## monoclinic ZrO2, Si at the Zr position (SiZr), 1 x 10^20 uncharged defects per cm³, silicon relaxed away from the ideal site
PBEsol (partly with r2SCAN force constants) + T-matrix and Boltzmann transport results
remark: the same calculation in r2SCAN missed its lab check; the host's anharmonic force constants fit less well than usual
average phonon-defect relaxation rate 1/τ at 1.5 THz, force-constant change only: 8.7 ns⁻¹
average phonon-defect relaxation rate 1/τ at 2 THz, force-constant change only: 61 ns⁻¹
average phonon-defect relaxation rate 1/τ at 3 THz, force-constant change only: 130 ns⁻¹
average phonon-defect relaxation rate 1/τ at 4 THz, force-constant change only: 130 ns⁻¹
average phonon-defect relaxation rate 1/τ at 6 THz, force-constant change only: 150 ns⁻¹
average phonon-defect relaxation rate 1/τ at 8 THz, force-constant change only: 180 ns⁻¹

## a-SiO2 terminated by OH at an areal density of 4.1 nm⁻², band of the bend of OH bonded to Si (mixed with the motion of the slab's own bonds; the higher in wavenumber of 2 such; one mode per cell) at the reacting site before the step O-H* + Si(nPr)Cl3 → O-Si(nPr)Cl2* + HCl, 1.5 nm² surface cell
DFT-PBEsol results
remark: not checked against measurements; one small patch, and a learned potential made the glass; less sure, as it couples to atoms that were held
infrared intensity per cell for polarization perpendicular to the surface: 76 km/mol

## CH3CC adsorbate on Ni2Al3(10-11), Al-terminated
rev-vdW-DF2 results
minimum adsorbate–surface C–Al distance: 1.94 Å
maximum C–C bond distance in the adsorbate: 1.50 Å
d_C–H of the adsorbed species: 1.10 Å

## reaction HfCp2Cl2* + H* → HfCpCl2* + CpH* on Hf/N-terminated HfN(100)
harmonic transition-state theory on RPBE//rev-vdW-DF2 results
remark: a lower minimum lies just before the saddle; only an estimate, as no saddle converged
log10 of the forward rate constant in s⁻¹ at 200 °C, per site at unit coverages: -7.8
log10 of the forward rate constant in s⁻¹ at 300 °C, per site at unit coverages: -4.4
log10 of the forward rate constant in s⁻¹ at 400 °C, per site at unit coverages: -1.9

## single-layer SnS2 stacked on polar single-layer Ga2Se3 with the α-In2Se3 structure, 1×1 stacked on 1×1, lattice mismatch accommodated by straining the polar layer, when its dipole moment, initially directed away from SnS2, is reversed
optB86b-vdW results
remark: not checked against measurements; rough, as the gap is nearly or fully closed
change in the vacuum-to-vacuum electrostatic potential difference, Δ(φ_above − φ_below): 1.700 V

## non-crystalline Ga-Zn oxide of metal composition Ga:Zn = 1:2, O atom (bonded to 4 Zn; 2.72 Å from the defect) at an O vacancy holding one H (charge +1; as H on metal; the missing O was bonded to 4 Zn; nearest metals Zn at 1.7 Å, Zn at 1.9 Å, Zn at 2.1 Å, Zn at 2.4 Å and Zn at 3.4 Å)
DFT (r2SCAN) results
remark: such values missed their lab check; a learned potential made the glass
electric quadrupole coupling constant C_Q of the O-17 nucleus: 3.55 MHz
quadrupolar asymmetry: 0.25

## diamond cubic Si, Pt-Te pair (PtSi–TeSi), charge +1, spin 1/2, about Cs symmetry, nucleus: Si with 4 Si at 2.34 to 2.36 Å, 5.92 Å from the atom with the most spin
PBEsol on HSE06 geometries results
remark: rough, as it's sensitive to the k-mesh; the isotropic part lacks core polarization
A_iso(²⁹Si): -5.44 MHz
²⁹Si dipolar hyperfine coupling T (A∥ = a_iso + 2T): -2.18 MHz

## gas-phase reaction of Al(CH3)2Cl with CH3C(O)OH to form Al(CH3C(O)O)(CH3)2 by proton transfer and HCl elimination
ωB97X-D3(BJ) results
R_Al–Cl (reacting bond in reactant 1): 2.11 Å
Mayer bond index for the Al-Cl bond that reacts in the first reactant: 1.14
Hirshfeld charge of Al in the first reactant: 0.58 e
H–O bond length (reacting bond, second reactant): 0.97 Å
MBO of the reacting H–O bond in reactant 2: 0.95

## Rh1 Si1 [Pnma], Br interstitial (Br_i), competing low-energy geometry, Br_Si plus the kicked-out Si in an off-lattice position, Br coordination: 6 Rh + 3 Si, d(Br–nearest ideal Si site) = 0.09 Å
DFT (r2SCAN) results
remark: rough, from a coarse k-mesh
relaxation volume ΔV_rel: 24.6 Å3

## a single Ge adatom on Ir(100)
RPBE results
remark: not checked against measurements
adsorption energy referenced to the isolated gas-phase atom (negative if bound): -5.426 eV

## clean InAs(001) with the β2(2×4) reconstruction, reaction PH2C(CH3)3(g) → PHC(CH3)3* + H* (dissociative adsorption; PHC(CH3)3 goes to the In atom and H to the As atom) at a threefold atom at the trench's edge and the dimer atom that it bears (bare In and bare As), 2.96 nm² supercell
r2SCAN+rVV10 results
d_P-In (new bond, final state): 2.53 Å
d_H-As (new bond, final state): 1.51 Å

## non-crystalline In-Zn oxide of metal composition In:Zn = 1:5, undefected
LAK ΔSCF on r2SCAN geometries results
remark: such values missed their lab check; a learned potential made the glass
ensemble-mean change over 6 quenched samples in the average O 1s minus In 3d binding-energy separation relative to crystalline In2O3: -0.05 eV
change in the average core-level binding-energy difference O 1s minus In 3d from crystalline In2O3, minimum among 6 quenched samples: -0.13 eV
highest value over 6 quenched samples of the change in the mean O 1s less In 3d binding-energy difference relative to crystalline In2O3: 0.04 eV
1σ variation of the shift in mean ΔBE(O 1s − In 3d) across 6 quenched models: 0.07 eV
ensemble-mean change over 6 quenched samples in the average O 1s minus Zn 2p binding-energy separation relative to crystalline ZnO: -0.44 eV
change in the average core-level binding-energy difference O 1s minus Zn 2p from crystalline ZnO, minimum among 6 quenched samples: -0.57 eV

## gas-phase ligand-exchange reaction Pt(CH3)F5 + Al(CH3)3 → Pt(CH3)2F4 + Al(CH3)2F
r2SCAN-D4//ωB97X-D3(BJ) results
remark: not checked against measurements; a species has a lower, rearranged form; strong spin-orbit coupling is left out; a species is a high-lying triplet, not what would really form
ΔrH(298 K): -340.4 kJ/mol

## V_N–O complex near the Si(001)/Si3N4 interface, z = 2.1 Å into amorphous Si3N4, with z = 0 at interface 1
HISS results
remark: one site in one model; includes a wider rearrangement of the stack; the defect moves or rebonds away from this site; the same calculation in HSE06 missed its lab check
trap energy ET − EV for the +1/-1 transition, referenced to the Si valence band: 0.72 eV

## Y,F-codoped t-Hf0.5Zr0.5O2 (P42/nmc) with 3.12% Y on the cation sublattice and 1.56% F on the anion sublattice, 0 GPa, Zr16Hf15YO63F quasirandom supercell, single configuration
r2SCAN+rVV10 results
effective coordination number around O: 3.3
mean bond length at O sites: 2.149 Å
effective coordination number around F: 3.3
mean bond length at F sites: 2.260 Å

## ZrO2:La,Mo (6.25 and 3.12 cat%, respectively) in the monoclinic P21/c phase, 0 GPa, Zr29La2MoO64 quasirandom supercell, single configuration
r2SCAN+rVV10 results
remark: not checked against measurements
energy above the polar orthorhombic phase (Pca2_1): -13.7 meV per formula unit

## aqueous [Pb(C3H2O4)(OH)(H2O)2]⁻, distorted seesaw, singlet, ligand bound by 1 carboxyl O; ligand, in any protonation state: malonate
ωB97M-V/SMD//B3LYP-D4 with no outer waters results
Wiberg bond index between Pb and the carboxyl O of the ligand: 0.31
WBI(Pb–OH): 0.59
lowest Pb–OH2 Wiberg bond index: 0.19
highest Wiberg bond index (WBI) between Pb and a coordinated water molecule: 0.20

## monoclinic HfO2(-111) ALD starting surface with 2.3 terminal hydroxyls and 2.3 bridging hydroxyls (OH) per nm², reaction W(CO)6 → W(CO)5* + CO (neutral ligand's displacement), 1.31 nm² supercell
RPBE//r2SCAN+rVV10 results
remark: not checked against measurements; a more strongly bound state lies off this path
reactant adsorption energy (negative if bound): 0.48 eV

## bare anatase-phase TiO2 (101) substrate, O atom (in C9H21O3Ti; bonded to C and Ti, and to Ti of the surface; one of 2 alike) of the adsorbed product of the step Ti(OiPr)4 → Ti(OiPr)3* + OiPr*, surface coverage 0.86 nm⁻²
r2SCAN ΔSCF on r2SCAN+rVV10 geometries results
remark: its lab check passed, but had no case like this; the product may have lower forms
O 1s BE (vs. E_vac of the adsorbate-free surface, one-point calibration to experiment): 537.01 eV
ΔEB(O 1s) relative to the substrate line: 1.43 eV
initial-state term of ΔEB(O 1s) relative to the substrate line: 0.68 eV
O 1s core-level shift from the substrate line (final-state part only): 0.75 eV

## m-WO3(001) (clean), reaction NH3 → NH2* + H* (dissociative adsorption), 1.08 nm² supercell
r2SCAN+rVV10 results
change in the pre-reaction adsorption energy on including ZPE: 0.15 eV
zero-point correction to ΔE_rxn, from the separated reactants to the product: 0.06 eV

## gaseous Sc(NEtMe)2(OH), name: bis(ethylmethylamido)(hydroxo)scandium
G0W0@ωB97X-D3(BJ)//ωB97X-D3(BJ) results
remark: not checked against measurements
binding energy of the occupied level numbered 13 from the HOMO, degenerate sets counted once: 15.3 eV
binding energy of the occupied level numbered 14 from the HOMO, degenerate sets counted once: 15.6 eV
binding energy of the occupied level numbered 15 from the HOMO, degenerate sets counted once: 15.7 eV
binding energy of the occupied level numbered 16 from the HOMO, degenerate sets counted once: 15.9 eV
binding energy of the occupied level numbered 17 from the HOMO, degenerate sets counted once: 18.9 eV
binding energy of the occupied level numbered 18 from the HOMO, degenerate sets counted once: 21.2 eV

## the gas-phase protolysis SnH3Cl + H2 → SnH4 + HCl
transition-state theory with Eckart tunneling on ωB97M-V//ωB97X-D3(BJ) results
remark: this method missed its lab check on rates
log10(k∞/k_coll) at 100 °C: -29.5
log10(k∞/k_coll) at 200 °C: -23.9
log10(k∞/k_coll) at 300 °C: -20.2
log10(k∞/k_coll) at 400 °C: -17.6

## ordered ZnSe0.25S0.75 [P-43m], Sn at the S position (SnS), atomically ordered alloy
hybrid DFT (HSE06) results
remark: the host's gap may be too narrow
acceptor ionization energy (0/-1): 2.21 eV
(0/-1) thermodynamic transition level below the conduction band edge: 0.82 eV

## the reaction Ta(CH3)3(NH3)Cl2* → Ta(CH3)3(NH2)Cl2* + H* on N-terminated ε-TaN(10-11)
harmonic transition-state theory on rev-vdW-DF2 results
remark: this method missed its lab check on barriers; the barrier may be far too high, as the path may not begin at the reactant's lowest pose; only an estimate, as no saddle converged; further bonds break past the saddle
log₁₀ of the forward rate constant kf (s⁻¹) at 200 °C: 1.4
log₁₀ of the forward rate constant kf (s⁻¹) at 300 °C: 3.5
log₁₀ of the forward rate constant kf (s⁻¹) at 400 °C: 5.1

## α-Al2O3 [R-3c], Y on Al's site next to Zn on Al's site, charge 0, spin 1/2, about C1 symmetry, nucleus: Al with 6 O at 1.85 to 1.96 Å, 1.92 Å from the atom with the most spin
r2SCAN on HSE06 geometries results
remark: the isotropic part lacks core polarization
isotropic hyperfine parameter a for ²⁷Al: -15.7 MHz
²⁷Al dipolar hyperfine coupling b (A∥ = a_iso + 2b): 1.03 MHz

## thermal ALD of CoSi2 on Co/Si-terminated CoSi2(110) from Co(CH2CHCH2)(CO)3, then SiHCl3, then H2, doses: 10 Pa for 2 s then 100 Pa for 10 s then 100 Pa for 10 s, with 5 s purges
a mean-field microkinetic model on RPBE//rev-vdW-DF2 (worse than guessing on published processes) results
remark: this model missed its lab check; the model has no sink for the precursor's carbon, so any that stays limits growth; some by-products' volatility is assumed; no growth of CoSi2; that may be false, as this functional puts deposition too far uphill
net number of Co atoms deposited per unit area per cycle at 100 °C: 0.00 atoms/nm²
net number of Si atoms deposited per unit area per cycle at 100 °C: 0.00 atoms/nm²
net number of Co atoms deposited per unit area per cycle at 300 °C: -0.0060 atoms/nm²
net number of Si atoms deposited per unit area per cycle at 300 °C: -0.012 atoms/nm²

## bixbyite Y2O3, F-Zr pair (FO–ZrY), charge +1, spin 1/2, on the Y site with 6 O at a mean 2.28 Å, about C1 symmetry, nucleus: O with 1 Zr at 2.25 Å and 3 Y at 2.29 to 2.34 Å, 2.25 Å from the atom with the most spin
hybrid DFT (HSE06) results
remark: the sign means little, as η is near 1
eQV_zz/h at the ¹⁷O nucleus: 0.73 MHz
η_EFG: 0.98

## Al3 Nb1 [I4/mmm], D0₂₂, ideal tension in [100], relaxed transverse and shear stresses
DFT (r2SCAN) results
remark: past the first instability in r2SCAN
lateral strain normal to both the tensile axis and [010] at 15% elongation: 0.0 %
lateral strain normal to both the tensile axis and [010] at 15.7% elongation: 0.2 %
lateral strain normal to both the tensile axis and [010] at 16.2% elongation: 0.4 %
lateral strain normal to both the tensile axis and [010] at 16.9% elongation: 0.7 %
lateral strain normal to both the tensile axis and [010] at 17.5% elongation: 1.5 %

## MgO [Fm-3m], B on Mg's site next to Ti on Mg's site, charge -1, Cs symmetry, atom: the defect's B, with 1 O, 1 Ti and 2 Mg as neighbours
DFT (r2SCAN) results
largest eigenvalue of the on-site force-constant matrix (all other atoms held fixed): 26.1 eV/Å²
intermediate principal value of the onsite force-constant tensor Φii (all other atoms clamped): 9.33 eV/Å²
on-site IFC (softest axis, other atoms fixed): 6.44 eV/Å²

## α-GaN, Al-vacancy pair (AlGa–VGa), charge -2, C1 symmetry, local vibrational mode: the 3rd highest of 5 found about its light atoms, in a phonon gap
DFT (r2SCAN) results
squared amplitude of the normalised mass-weighted eigenvector on one N atom at a distance of 1.80 Å from the defect Al: 0.35
fractional contribution of the defect's aluminum atom to the kinetic energy of the mode: 0.27
fraction of the mode's kinetic energy on a nearby Ga atom (larger contribution of 2 such atoms): 0.09
normalised kinetic energy distribution (KED) weight of the Ga atom contributing less to the mode out of 2 nearby: 0.08
kinetic energy distribution (KED) fraction for one nitrogen atom in the vicinity of the defect: 0.03
squared amplitude of the normalised mass-weighted eigenvector on one N atom at a distance of 1.91 Å from the defect Al: 0.02

## reaction CH3OH* → CH2OH* + H* on Rh(111) precovered with 1.3 hfac per nm², 1.57 nm² cell, hfac: hexafluoroacetylacetonate
r2SCAN+rVV10//rev-vdW-DF2 results
remark: the same calculation in rev-vdW-DF2 missed its lab check on clean surfaces' barriers; the slab's lower magnetic state isn't used
Ea from the adsorbed reactant: 0.76 eV
ETS − E(separately adsorbed products): 0.79 eV

## clean amorphous InGaZnO4 after replacing O with 2 F at 7.7 nm⁻², recoil ejection of ZnF from the surface, kick along the outward normal to the group ZnF as a whole with ligands that it shared with its neighbours, which has 1 Zn-O, 3 Zn-F and 1 F-Ga bonds to the surface and whose Zn lies 1.01 Å below the highest atom, 1.16 nm² cell at 0 K, one trajectory after a recoil of 7.113 eV, the departing fragment being the kicked atoms with any ligands that hung on them, less any that have broken away
r2SCAN molecular dynamics results
remark: may be off, as the trajectory didn't conserve energy well; a learned potential made the glass
magnetization inside the outgoing fragment's atomic spheres at 14.32 fs: 0.00 Bohr magnetons
magnetization inside the outgoing fragment's atomic spheres at 28.79 fs: 0.00 Bohr magnetons
magnetization inside the outgoing fragment's atomic spheres at 44.3 fs: 0.00 Bohr magnetons
magnetization inside the outgoing fragment's atomic spheres at 61.71 fs: 0.00 Bohr magnetons
magnetization inside the outgoing fragment's atomic spheres at 85.71 fs: 0.00 Bohr magnetons
magnetization inside the outgoing fragment's atomic spheres at 112.61 fs: 0.00 Bohr magnetons